Computed values

Q: What does LAK on r2SCAN geometries give for an O atom (neighbours Zn at 1.90 Å (which has 3 O), In at 2.09 Å (6 O), Zn at 2.10 Å (4 O), In at 2.47 Å (5 O); 3.44 Å from the defect) at an O vacancy (charge +1; the missing O was bonded to 1 In and 3 Zn; nearest metals In at 2.1 Å, Zn at 2.1 Å, Zn at 2.4 Å, Zn at 3.0 Å and Zn at 3.1 Å) in low-density non-crystalline InGaZnO<sub>4</sub> (mass density 4.75 g/cm³) (remark: not checked against measurements; a learned potential made the glass; it may ionize in a larger cell; this form is never the stable one in HSE06)?
A: The ¹⁷O isotropic hyperfine coupling constant is -58.8 MHz, the smallest-magnitude ¹⁷O A-tensor principal component is -51.2 MHz, the intermediate-magnitude ¹⁷O A-tensor principal component is -51.5 MHz and the principal value of A(¹⁷O) with the largest magnitude is -73.6 MHz.

Task: estimate the r2SCAN+rVV10 result for the etch step (*O)3SiCl + Cl2(g) → (*O)2SiCl2 + *OCl (Cl2 breaking the Si-O back bond) on α-cristobalite SiO2(101) with 4.9 single silanols per nm² (1.63 nm² cell) (remark: this method missed its lab check on barriers; a lower path may exist).
Answer: energy barrier from the adsorbed reactants to the transition state 2.93 eV, energy of the transition state with respect to the infinitely separated reactants 2.54 eV, reverse barrier height 0.56 eV and overall E<sub>a</sub> (max. rise from any state to a later state) 2.93 eV